{"formula": "a-InGaZnO4 (cooling rate 270 K/ps)", "case": "O atom (bonded to 3 In and 1 Ga; 3.02 Å from the defect) at an O vacancy (charge +2; the missing O was bonded to 1 In, 1 Ga and 1 Zn; nearest metals Zn at 2.0 Å, In at 2.3 Å, Ga at 2.5 Å, Zn at 3.1 Å and In at 3.3 Å)", "xc": "HSE06 on r²SCAN geometries", "remark": "such values missed their lab check; a learned potential made the glass", "C_Q(¹⁷O) [MHz]": 2.58}